When orthorhombic LaTi4N6 [No. 63] is calculated with r2SCAN meta-GGA, the magnetic moment per atom is 0.00 μB per atom.

We ran r2SCAN+rVV10 on HfZr3O8 [P1] and found that its magnetic moment per atom is 0.00 μB per atom.

When orthorhombic GdMnGe2O7 [No. 67] is calculated with r2SCAN+U (remark: the magnetic order is undecided), the magnetic moment per atom is 0.00 μB per atom.

We ran r2SCAN meta-GGA on orthorhombic perovskite barium plutonate (remark: the magnetic order is undecided) and found that its magnetic moment per atom is 0.80 μB per atom.

When tetragonal AcCuOS [No. 129] is calculated with r2SCAN meta-GGA, the magnetic moment per atom is 0.00 μB per atom.

We ran r2SCAN meta-GGA on tetragonal Lu2Cu2In [No. 127] and found that its magnetic moment per atom is 0.00 μB per atom.

We ran r2SCAN meta-GGA on Ag6InF12 [R-3] and found that its magnetic moment per atom is 0.16 μB per atom.

When rhombohedral InSn2S4 [No. 166] is calculated with r2SCAN meta-GGA, the magnetic moment per atom is 0.00 μB per atom.

We ran r2SCAN meta-GGA on M-antimony(III) oxyfluoride and found that its magnetic moment per atom is 0.00 μB per atom.

We ran HSEsol on Zn2SnGeSb4 [I-4] and found that its magnetic moment per atom is 0.00 μB per atom.

When Mn2CoB2 [P4/mbm] is calculated with r2SCAN meta-GGA, the magnetic moment per atom is 1.39 μB per atom.

We ran r2SCAN meta-GGA on rhombohedral TmLu2Fe9 [No. 166] (remark: 4f moments left out) and found that its magnetic moment per atom is 1.62 μB per atom.